First-principles data

monoclinic MgAg2 [C2/c, monoclinic]; optB88-vdW; D(E) averaged from about 0.2 eV below to about 0.2 eV above EF 0.265 states/eV per atom; ΔE relative to C2/m -45.55 meV per atom